Formula & Space group & Method & Result \\
\hline
Bi$_{2}$CdO$_{4}$ & P4$_{2}$/mbc & r²SCAN+rVV10 & density 7.88 g/cc; cohesive energy per atom 3.83 eV per atom \\
(10$\bar{1}$1) La$_{2}$BeGeO$_{6}$ surface & R$\bar{3}$ & r2SCAN & surface formation energy 1.1 J/m² \\